Calculations on a $\mathrm{Al_{Sn}}$ center in stannite Cu$_2$CdSnS$_4$ with r2SCAN with HSE06 band edges yield a transition level above valence band (0/-1) of 0.06 eV and a transition level below conduction band (0/-1) of 1.00 eV.
Calculations on an excess electron self-trapped as a small polaron in Hg$_3$CdS$_4$ (I-42m, #121) with r2SCAN+rVV10 (remark: no self-trapped carrier was found) yield a trapping energy of 0.00 eV.
With r2SCAN, we obtain for $\mathrm{V_{O}}$-$\mathrm{V_{Ga}}$ in monoclinic Ga$_2$O$_3$ (remark: a lower state of v_Ga–v_O(+2) may be missing; v_Ga–v_O can rearrange into a lower defect) a transition level above valence band (+2/0) of 0.19 eV.
With HSE06, we obtain for the GaO(100) surface (P4$_1$2$_1$2, #92) (GaO termination above Ga, from the bulk band edges) an ionization potential of 7.32 eV.
Calculations on a $\mathrm{Mg_{Al}}$ center in GaAl$_3$N$_4$ (Pmn2$_1$, #31) (site multiplicity 4, Wyckoff letter b, coordinates 0.25, 0.33, 0.5) with r2SCAN with HSE06 band edges (remark: further charges may be stable) yield a transition level above valence band (0/-1) of 0.91 eV and a transition level below conduction band (0/-1) of 4.05 eV.
With HSE06, we obtain for a $\mathrm{V_{Nb}}$ center in trigonal LiNbO$_3$ (remark: further charges may be stable) a transition level above valence band (+3/+2) of 0.74 eV, a transition level below conduction band (+3/+2) of 4.38 eV, a transition level above valence band (+2/0) of 1.52 eV, a transition level below conduction band (+2/0) of 3.60 eV, a transition level above valence band (0/-5) of 2.50 eV and a transition level below conduction band (0/-5) of 2.62 eV.
Calculations on the (001) surface of CuCd2InS4 (I-42m) (ending in half a plane of Cd over 2 S, from the bulk band edges) with HSE06 yield an electron affinity of 3.92 eV.
With r2SCAN with HSE06 band edges, we obtain for a $\mathrm{Zn_{Na}}$ center in NaZnP (P4/nmm, #129) (in the growth limit that most favours this defect) (remark: further charges may be stable) a formation energy with Fermi level in mid gap of 1.56 eV.
With r2SCAN, we obtain for the Cu$_3$Ta$_7$O$_{19}$(0001) surface (P6$_3$/m, #176) (a half layer of O termination above O) a tensile surface stress averaged over directions of 2.5 N/m.
With HSE06, we obtain for $\mathrm{Si_{Al}}$-$\mathrm{C_{N}}$ in wurtzite AlN a binding energy (positive if they attract) (C_N(+1) + Si_Al(+1) → C_N–Si_Al(+2)) of -0.16 eV, a binding energy (positive if they attract) (C_N(0) + Si_Al(+1) → C_N–Si_Al(+1)) of 0.49 eV and a binding energy (positive if they attract) (C_N(-1) + Si_Al(+1) → C_N–Si_Al(0)) of 1.24 eV.
With r2SCAN, we obtain for the (10-11) surface of La2MnIr3 (R-3m) (ending in half a plane of Ir over La) a surface energy of 1.45 J/m².
With r2SCAN+rVV10 with HSE06 band edges, we obtain for a $\mathrm{Ge_{As}}$ center in leiteite ZnAs$_2$O$_4$ (atomic position 4e: 0.01, 0.73, 0.09) a zero phonon line (electron capture at charge 0) of 2.80 eV, a relaxation energy (electron capture at charge 0) of 0.90 eV, a mean phonon energy (electron capture at charge 0) of 66 meV, a lower bound on the Huang Rhys factor (electron capture at charge 0) of 13.7, a classical barrier to nonradiative capture (electron capture at charge 0) of 1.00 eV and an emission peak if radiative (electron capture at charge 0) of 1.90 eV.